Simulation summary

According to MACE-MPA-0 (machine-learned potential), the (010) face of Pt₃Ge (space group C2/m) (11.7 Å thick film) has a specific surface energy of 1.6 J/m². At the optB88-vdW level, the (0001) face of hexagonal close-packed lead (11.7 Å thick film) shows a specific surface energy of 0.4 J/m². In experiments on Pb (Fm-3m), the mean surface energy is 0.56 J/m² (generally measured just below melting point). At the HSE03 level, BaPb₂Ti₃O₉ (space group P3m1) (remark: doubtful: it includes the strain energy of another functional's geometry) shows a ΔE_mix vs. R3m BaTiO₃ and R3m PbTiO₃ of 3.390 meV/atom. According to DFT (LDA), a sheet of HgSbS₃ (space group P-1) (1L) has a calculated lowest direct band-gap energy E_dir of 1.154 eV. According to HSE06@PBE, the (100) face of lithium tetrabromoaluminate (LiAlBr₄) (space group Cmmm) (16.8 Å thick film) has a calculated lowest direct band-gap energy E_dir of 1.993 eV. At the DFT-PBEsol level, Ta substituting for Zr in C15 ZrFe2 (space group Fd-3m) (12.5% Ta) shows a lattice parameter along the a axis of 6.912 Å, a ⟨d⟩ from the doped site to its 16 NNs of 2.877 Å and a volumetric strain based on volume per atom of -1.011 %. According to DFT-r2SCAN, Sn₃ZnO₄ (space group Cmmm) has a ΔHf of -0.9 eV per atom. According to DFT-r2SCAN, the neutral v_O defect (5-fold site) in orthorhombic perovskite potassium niobate (30-atom supercell, referenced to the pure elements) has an energy of formation of 6.2 eV. According to r2SCAN+D3(BJ), HfTiS₄ (space group P2/m) has a mean interlayer spacing ⟨d⟩ of 5.767 Å. According to DFT-PBEsol, the Pt_Fe defect in FeCo₃ (space group P-6m2) (1 of 9 replaced) has a lattice parameter along the a axis of 2.471 Å, a unit cell dimension c of 8.078 Å, a ⟨d⟩ from the doped site to its 12 NNs of 2.525 Å and a volumetric strain based on volume per atom of 1.540 %. At the PBE+D3(BJ) level, CdSnS₂ (space group P4/mmm) shows a mean atomic volume of 22 Å³ per atom. According to revPBE, the (10-10) face of dihafnium sulfide (Hf₂S) (space group P6₃/mmc) (5.9 Å thick film) has a vacuum work function of 3.9 eV.